First-principles data

r2SCAN predicts that ZnRu₄V₂Si (space group P4/mmm) (1 + 1 superlattice) has a formation energy of -0.55 eV/atom.
r2SCAN predicts that ordered TiIrSi₀.₅Ge₀.₅ (space group P6̄m2) has a formation energy of -0.83 eV/atom.
SevenNet-l3i5 (machine-learned potential) gives SbNbO4 (space group Cmc21) a formation energy of -2.00 eV/atom.
PET-OMat-S (machine-learned potential) gives Fe3CoPdPt (space group P2/m) (1 + 1 superlattice) a formation energy of -0.09 eV/atom.
PET-OMAD-S (machine-learned potential) predicts that BiCu₂Ca₂Sb (space group P4̄m2) (1 + 1 superlattice) has a formation energy of -0.57 eV/atom.
MS2 gives W₄BC (space group Pca2₁) (2 + 2 superlattice) (remark: doubtful: it includes the strain energy of another functional's geometry) a formation energy of 0.01 eV/atom.
SevenNet-l3i5 (machine-learned potential) gives Nb6InSn (space group P-4m2) (2 + 2 superlattice) a formation energy of -0.08 eV/atom.
r2SCAN gives B1 PbS a formation energy of -0.68 eV/atom. Experimentally, it has a formation enthalpy of -100.4 kJ/mol (298 K).